Computed values

With r²SCAN with spin-orbit coupling, ΔSCF scaled to measurement, we obtain for rhombohedral lanthanum gallate an E_abs(Bi³⁺, A band) of 4.22 eV.